DFT results

(100) ClMoO5PRb surface (space group P4/nmm), 6.5 Å thick layer by PBEsol => E_vac − E_CBM 3.73 eV
(11-20) CaHPZn surface (space group R-3m), 8.0 Å thick layer by r²SCAN => E_vac − E_CBM 2.61 eV
(100) CsH4KPd surface (space group I-4m2), 9.1 Å thick layer by PBEsol => E_vac − E_CBM 1.87 eV
Tl5Cl3Br2 (space group C2/m), (010) surface, 4.4 Å film by LDA => E_vac − E_CBM 2.33 eV
(100) HfSeTe surface (space group F-43m), 9.7 Å thick layer by HSE06 => E_vac − E_CBM 4.87 eV
(001) EuH2 surface (space group Pnma), 6.9 Å thick layer by r²SCAN => E_vac − E_CBM 1.78 eV
Ga4AlAs4Sb (space group R3m), (11-20) surface, 4.1 Å film by PBEsol => E_vac − E_CBM 3.75 eV
(110) AsRhTi surface (space group F-43m), 10.3 Å thick layer by r²SCAN => E_vac − E_CBM 4.04 eV